hybrid DFT (HSE06) run on Sn2VF6 (C2/m) finished: calculated E_g^dir = 2.36 eV, calculated fundamental gap including spin–orbit effects = 2.25 eV
r2SCAN+rVV10 run on ordered LaTe₀.₈S₀.₂ (I4/mmm, #139) finished: unscreened free-carrier plasma energy ħω_p = 3.77 eV, minimum unscreened ħω_p over polarizations = 2.42 eV, lowest plasmon frequency = 10.97 eV, solar absorptance α_s (opaque) = 53 %, luminous transmittance of a 10 nm thick film = 71 %, hyperbolic window width = 0.00 eV
r2SCAN with spin–orbit coupling run on C9H14N4O (P-1) finished: VB spin splitting = 0.00 meV, VB spin-splitting coefficient α = 0.00 eV Å, spin-orbit-induced spin splitting in the conduction band = 0.00 meV, coefficient α of the linear-in-k spin splitting in the conduction band = 0.00 eV Å
DFT (r2SCAN) run on Ta3MnRu4 (Pmmm) finished: electronic DOS at the Fermi energy = 0.40 per eV per atom
r2SCAN+U run on CeO (Fm-3m, #225) finished: d ln μ/d ln V of the magnetic moment μ = 0.60, K = 132 GPa
DFT (r2SCAN) run on PdAsO₄ (Pnc2, #30) finished: highest spin moment in any atom-centred sphere = 0.50 μB, energy change from the most favourable altermagnetic order to the most favourable competing order = -58 meV per magnetic atom
r2SCAN+rVV10 run on Cs2HgTe2 (I4/mmm) finished: mean Bader effective charge Q_B of Cs = 0.79 e, mean Bader effective charge Q_B of Hg = -0.03 e, mean Bader effective charge Q_B of Te = -0.78 e
r2SCAN+U+rVV10 run on MnPa6Cl15 (Fmm2) finished: Cl 3p PDOS per atom integrated over occupied states = 5.2, band center ε_3p − E_VBM of occupied Cl states = -5.17 eV
DFT (r2SCAN) run on Sc3Ir4Zn (P4/mmm) finished: reflectivity for light of wavelength 450 nm = 39 %, reflectivity for light of wavelength 550 nm = 49 %, reflectivity for light of wavelength 633 nm = 59 %, reflectivity for light of wavelength 650 nm = 60 %
DFT (r2SCAN) run on Mg14ZnFeO16 (Pmmm) finished: T_MF = 217 K, Θ_CW = -206 K, magnon bandwidth = 29 meV, spin-wave velocity along the fastest direction = 19 km/s
r2SCAN+U shifted to the HSE06 gap run on MnPtF₆ (R-3, #148) finished: photon energy hν at the 1 per micron onset of direct absorption = 3.49 eV, calculated onset–gap separation (E_onset − E_gap) = 0.01 eV, photon energy hν at the 10 per micron onset of direct absorption = 3.54 eV, direct optical absorption coefficient α at λ = 589 nm = 0.00 per μm, limiting efficiency of a 0.5-micrometre-thick solar cell based on the direct absorption spectrum = 1.3 %
DFT (r2SCAN) run on Sc3Ag3Sb4 (I-43d) finished: B/G ratio = 2.79, P-wave velocity V_P = 4.04 km/s, v_t = 1.99 km/s, mean sound velocity v_m = 2.23 km/s, θ_D = 235 K, lower limit of lattice thermal conductivity = 0.56 W/mK
r2SCAN+rVV10 run on BiAuS2 (P1) finished: mean Bader effective charge Q_B of Bi = 1.27 e, mean Bader effective charge Q_B of Au = 0.14 e, mean Bader effective charge Q_B of S = -0.71 e
DFT (r2SCAN) run on Y13Co2 (P-1) finished: Y 4d contribution to N(E_F) in states per eV per Y atom = 0.94, Co 3d contribution to N(E_F) in states per eV per Co atom = 0.42
DFT (r2SCAN) run on Lu₅Zr₃Ni₁₆As₁₂ (P-62m, #189) finished: ΔH_f = -0.85 eV/atom
DFT (r2SCAN) run on BiCoSe₂ (R-3m, #166) finished: average volume per atom = 22.6 Å^3/atom